First-principles data

Na3As-type Li<sub>3</sub>P (11-20) surface, 10.6 Å slab; GGA-PBE; ionisation energy 4.16 eV
InGaTe2 (R-3m), (11-20) surface, 4.3 Å film; vdW-DF-cx; ionisation energy 5.34 eV
SiO<sub>2</sub> (100) surface (No. 33), 5.1 Å slab; LAK; ionisation energy 8.82 eV; vs experiment: SiO2 (amorphous): ionisation energy 9.4 eV
BiSbTe<sub>3</sub> (No. 8), sheet, number of layers: 1; PBE+D3(BJ); ionisation energy 5.04 eV
AlGa<sub>2</sub>P<sub>3</sub> (11-20) surface (No. 156), 3.8 Å slab; PW91; ionisation energy 5.77 eV
InSbSeTe<sub>2</sub> (No. 160), sheet, number of layers: 1; HSE03 (remark: doubtful); ionisation energy 5.03 eV
GeO<sub>2</sub> (110) surface (No. 20), 4.4 Å slab; GGA-PBE; ionisation energy 8.11 eV
ThTe2I2 (C2/m), sheet, 2 layers; HSE06 hybrid DFT; ionisation energy 5.90 eV